Computed values

Q: What does rVV10 give for a Ga_{In}[0] center (site 6 of 7) in Ga1 In7 S2 Se6 (P1, No. 1) (32-atom supercell, elemental reference states)?
A: The formation enthalpy is -0.02 eV.

Task: estimate the DFT-HSE06 result for a V_{O}[0] center (4-fold site) in O8 Rb1 S2 Sc1 (P-3, No. 147) (36 atoms per supercell) (remark: doubtful: the cells may differ in a second way, such as a distortion that only some of them made, so their differences needn't come from the stated change).
Answer: calculated largest energy gap near the Fermi level 5.618 eV and calculated HOMO-LUMO gap 5.618 eV

Q: What does DFT-r2SCAN give for an O_{i}[0] center in Mo1 Ta5 (P4/mmm, No. 123) (24 atoms per supercell)?
A: The maximum host-atom displacement Δr_max is 0.300 Å.

Task: estimate the HSE03 result for the (11-20) surface of SrMgPd2 (R-3m) (9.0 Å film).
Answer: work function 3.34 eV

Q: What does DFT-r2SCAN give for Ca3 Fe1 O4 (Pm-3m, No. 221) (remark: doubtful: the cell and its end members may not have kept one structure)?
A: The mixing energy relative to CaO and FeO in the Fm-3m structure is 104.7 meV atom⁻¹.

Q: What does PET-OMat-S (machine-learned potential) give for Co1 Fe1 In2 Ti4 (P-1, No. 2)?
A: The transverse elastic wave velocity in the polycrystal is 2.319 km/s and the Debye temperature from elastic wave velocities is 301.9 K.

Q: What does MS-B86bl give for the (100) surface of CaPd2InGa (P4/nmm) (6.5 Å film) (remark: doubtful: it includes the strain energy of another functional's geometry)?
A: The surface energy per unit area is 0.90 J/m².

Q: What does DFT-r2SCAN give for Co6 Ge4 Hf1 (P-6m2, No. 187)?
A: The lattice constant a is 6.691 Å, the c-axis length is 3.573 Å, the mass density is 9.862 g/cm3, the mean nearest-neighbor separation is 2.356 Å and the Co–neighbour distance averaged over the 11 closest atoms is 2.565 Å.

Task: estimate the OFR2 result for a Sn_{Cr} center (site 1 of 2) in Cr3C2 (chrome carbide) (Cmcm, No. 63) (1 in every 18 substituted).
Answer: DOS near EF (about ±0.4 eV) 0.769 states/eV per atom

Task: estimate the DFT-PBEsol result for a Cu_{Fe} center (next to 8 Fe) in Fe9 Ni2 Pt1 (P4/mmm, No. 123) (1 in every 18 substituted).
Answer: energy of substitution 0.34 eV

Task: estimate the DFT-PBEsol result for a Nb_{Ta} center (site 1 of 3) in Ta5 Ti5 W2 (C2/m, No. 12) (1 in every 15 substituted).
Answer: DOS near EF (about ±0.4 eV) 1.361 states/eV per atom

Task: estimate the DFT-r2SCAN result for a Rh_{Ti} center in α-titanium (P6_3/mmc, No. 194) (1 in every 36 substituted).
Answer: lattice constant a 2.926 Å, c-axis length 4.623 Å, mean distance between the dopant and its 12 nearest neighbours 2.869 Å and change in cell volume per atom -0.951 %

Q: What does DFT-PBEsol give for hP16-tungsten triboride?
A: The DOS near EF (about ±0.4 eV) is 0.090 states/eV per atom.

Task: estimate the PET-OMat-S (machine-learned potential) result for a V_{Fe}[0] center in Ba1 Fe1 Si3 (I4mm, No. 107) (25-atom supercell, elemental reference states).
Answer: formation enthalpy 0.17 eV

Task: estimate the DFT-r2SCAN result for La6 Ni1 Sn2(111) surface (Fm-3m, No. 225) (11.7 Å thick film).
Answer: mean nearest-neighbor separation 2.868 Å, slab thickness between the outermost nuclei 8.922 Å and shortest interatomic distance 2.631 Å

Q: What does DFT-PBEsol give for Al1 Ca2 F8 (C2/m, No. 12)?
A: The bulk modulus B is 72 GPa.

Task: estimate the r2SCAN+rVV10 result for a Pb_{In} center in In1 Mg3 (P6_3/mmc, No. 194) (1 in every 12 substituted).
Answer: DOS near EF (about ±0.4 eV) 0.406 states/eV per atom

Q: What does DD-RSH-CAM give for HfS3 (hafnium trisulfide) (P2_1/m, No. 11)?
A: The calculated largest energy gap near the Fermi level is 2.218 eV and the calculated HOMO-LUMO gap is 2.218 eV.
Experimentally, it has an optical gap of 2.8 eV (ZrSe3 type, optical absorption).

Q: What does PBEsol+SOC give for a Mn_{Nb} center in cubic perovskite BaNbO3 (dopant: Mn, 25%)?
A: The DOS near EF (about ±0.4 eV) is 0.265 states/eV per atom, the total spin magnetic moment of the cell is 3.943 Bohr magnetons, the highest spin magnetic moment among all atomic sites is 4.252 Bohr magnetons and the maximum magnitude of the site-projected orbital moment is 0.014 Bohr magnetons.

Task: estimate the DFT-r2SCAN result for Ti3VCo4 (P4/mmm).
Answer: E_f -0.36 eV per atom

Task: estimate the TM result for Ga1 Mg1 Sc1(100) surface (Pnma, No. 62) (13.0 Å thick film).
Answer: DOS near EF (about ±0.2 eV) 0.546 states/eV per atom

Q: What does DFT-r2SCAN give for a (110)-oriented surface of CdF2 (cadmium(II) fluoride) (P4_2/mnm, No. 136) (7.2 Å thick film)?
A: The calculated electronic band gap is 3.36 eV.
Experiment gives bulk CdF2 (cubic fluorite, Fm-3m) a band gap of 8.0 eV.

Q: What does DFT-r2SCAN give for Co substituting for Fe in calcite-type FeBO3 (R-3c) (1 in 8)?
A: The lattice constant a is 4.618 Å, the c-axis length is 14.46 Å, the mean distance between the dopant and its 6 nearest neighbours is 2.021 Å and the change in cell volume per atom is -0.427 %.

Task: estimate the DFT-HSE06 result for a V_{Ca}[0] center (next to 3 Ca, 1 Mg and 12 Pd) in Ca3 Mg1 Pd8 (P1, No. 1) (36 atoms per supercell).
Answer: DOS near EF (about ±0.4 eV) 0.377 states/eV per atom